Task: estimate the G0W0 from HSE06 result for RbV<sub>4</sub>O<sub>8</sub> [C2/m, #12] (start: HSE06).
Answer: G0W0 quasiparticle band gap with an HSE06 starting point 1.53 eV, minimum spin-conserving direct band gap (HSE06+G0W0) 1.64 eV, CBM exchange splitting (G0W0, HSE06 starting point) 0.62 eV and valence band edge spin splitting (HSE06+G0W0) 2.60 eV

Task: estimate the G0W0 from HSE06 result for Fe<sub>9</sub>O<sub>10</sub> [P-1, #2] (start: HSE06).
Answer: G0W0 quasiparticle band gap with an HSE06 starting point 1.62 eV, minimum spin-conserving direct band gap (HSE06+G0W0) 1.67 eV, CBM exchange splitting (G0W0, HSE06 starting point) 0.91 eV and valence band edge spin splitting (HSE06+G0W0) 0.13 eV